Calculated properties

formula & space group & method & result & experimental value \\
\hline
barium neodymium aluminum oxide (Ba$_{2}$NdAlO$_{5}$) & P2$_{1}$ & r2SCAN+rVV10 & theoretical density 5.89 g/cm3; energy relative to competing phases 13 meV atom⁻¹ & - \\
LuUO4 & P4/mmm & HSE06 & computed band gap 2.51 eV & - \\
silver nickel iron selenide (Ag$_{2}$NiFeSe$_{4}$) & I$\bar{4}$ & r2SCAN+rVV10 & incompressibility 61 GPa & - \\
omega-Hf (11$\bar{2}$0) surface & - & r2SCAN & work function φ 4.32 eV & Hf (P63/mmc): work function 3.6 eV (thermionic) \\